Cs3GaSe3 (P21/c)
functional: r²SCAN+rVV10
energy separation between the two highest valence bands: 0.00 eV

AlCo$_{2}$Sc$_{3}$ (P4/mmm, No. 123)
functional: r2SCAN
Bader volume averaged over Sc sites: 11.3 Å^3
Bader volume averaged over Co sites: 21.5 Å^3
Bader volume averaged over Al sites: 24.7 Å^3

NiPt6Sb (Fmmm)
functional: r2SCAN
magnetization M: 0.16 Bohr magnetons per atom

Mo$_{5}$Nb$_{7}$ (Cmmm, No. 65)
functional: r2SCAN
theoretical band gap: 0.00 eV

Cl$_{9}$Cu$_{2}$MgRb$_{3}$ (P-3m1, No. 164)
functional: HSE06
theoretical lowest direct bandgap: 1.10 eV

Al$_{3}$CrTi$_{4}$ (P4/mmm, No. 123)
functional: r2SCAN
volume-normalized absorption cross section of a small nanosphere in water (400–700 nm): 12 μm²/μm³
volume-normalized absorption cross section of a small nanosphere in water (700–1350 nm): 4.1 μm²/μm³

Cu$_{2}$LaSi$_{2}$Sr (P-3m1, No. 164)
functional: r2SCAN
mean atomic volume: 22.1 A^3/atom

PbPdSm (P-62m, No. 189)
functional: r2SCAN
D(E$_{F}$) with spin-orbit interaction: 0.39 per eV per atom

V4ZnGeN2 (P-6m2)
functional: r2SCAN
Ge quadrupolar coupling constant C$_{Q}$ (absolute value): 88.1 MHz
highest Ge NQR frequency: 14.7 MHz
V$_{zz}$ at the N nucleus: 0.03 ×10²¹ V/m²

La$_{2}$Rh$_{2}$Sr (C2/m, No. 12)
functional: r2SCAN
bare intraband plasma frequency ħω_p: 2.35 eV
smallest eigenvalue of the unscreened plasma frequency tensor: 1.83 eV
lowest plasmon frequency: 10.36 eV
total solar absorptance of an opaque surface: 50 %
luminous transmittance of a 10 nm thick film: 31 %
width of the hyperbolic frequency range: 0.00 eV

Al$_{5}$InY$_{6}$ (Immm, No. 71)
functional: r2SCAN
CIE L*: 83
CIELAB a* (+ red, − green): 0.00
CIELAB yellow-blue coordinate b*: 1
C* (CIELAB color): 1

Ga2Te2S (Cc)
functional: r²SCAN+rVV10
Bader volume averaged over Ga sites: 16.3 Å^3
Bader volume averaged over Te sites: 38.9 Å^3
Bader volume averaged over S sites: 32.4 Å^3

La3Ir (Cmcm)
functional: r2SCAN
logarithmic volume derivative of the magnetic moment: 5.24
bulk modulus of elasticity: 24.4 GPa

Al$_{2}$CoCrIr$_{2}$Zr$_{2}$ (P-4m2, No. 115)
functional: r2SCAN
magnetization M: 0.16 Bohr magnetons per atom

MnSc$_{2}$Zn$_{3}$ (P6$_{3}$/mmc, No. 194)
functional: r2SCAN
magnetic moment at the Sc site: -0.27 μB
magnetic moment at the Mn site: 3.69 μB

Hg$_{2}$SeTe (I-42d, No. 122)
functional: HSE06
theoretical band gap: 0.00 eV

CaNbRh (P4/nmm, No. 129)
functional: r²SCAN+rVV10
interband imaginary permittivity ε″ at 3 eV: 12
interband imaginary permittivity ε″ at 5 eV: 8.7

K2Y4Cu4Se9 (C2/m)
functional: r²SCAN shifted to the HSE06 gap
theoretical optical absorption onset relative to E$_{g}$: 1.03 eV
photon energy hν at the 10 per micron onset of direct absorption: 3.00 eV
absorption coefficient at 589 nm from direct transitions: 0.53 per μm
theoretical maximum power conversion efficiency of a 0.5 μm thick solar cell from direct absorption: 10.8 %

GeLaOsSi (P2$_{1}$/m, No. 11)
functional: r2SCAN
La 5d PDOS per atom integrated over occupied states: 2.2
centre of gravity of the occupied La 5d states with respect to the Fermi energy: -2.67 eV
La 4f PDOS per atom integrated over occupied states: 0.2
centre of gravity of the occupied La 4f states with respect to the Fermi energy: -1.86 eV
Os 5d PDOS per atom integrated over occupied states: 7.2
centre of gravity of the occupied Os 5d states with respect to the Fermi energy: -2.82 eV

O$_{2}$SbSe$_{2}$Sr$_{2}$ (C2/m, No. 12)
functional: r2SCAN
plasma frequency: 2.03 eV
Fermi velocity v$_{F}$ (rms): 3.54 ×10⁵ m/s
ρ·λ: 43.0 ×10⁻¹⁶ Ω m²
minimum unscreened plasma frequency: 0.54 eV
largest principal plasma frequency: 3.13 eV
ρλ product along the best axis: 18.1 ×10⁻¹⁶ Ω m²

HfInNiRh (F-43m, No. 216)
functional: r2SCAN
Hf 5d PDOS per atom integrated over occupied states: 3.0
centre of gravity of the occupied Hf 5d states with respect to the Fermi energy: -2.94 eV
Ni 3d PDOS per atom integrated over occupied states: 8.9
centre of gravity of the occupied Ni 3d states with respect to the Fermi energy: -2.09 eV
Rh 4d PDOS per atom integrated over occupied states: 8.4
centre of gravity of the occupied Rh 4d states with respect to the Fermi energy: -2.89 eV

BaMgAsH (P3m1)
functional: r2SCAN
m$_{h}$* (ab plane): 0.58 mₑ
m$_{h}$* (∥ c): 1.4 mₑ

C$_{8}$HKN$_{4}$O$_{2}$ (P2$_{1}$/c, No. 14)
functional: r²SCAN+rVV10 shifted to the HSE06 gap
refractive index at 589 nm in a direction 33° from the a axis: 1.54
index of refraction for b-polarized light (589 nm): 2.17
n(589 nm) at 27° from c: 2.88

AgCu$_{2}$Sc$_{6}$ (Immm, No. 71)
functional: r2SCAN
mean atomic volume: 20.5 A^3/atom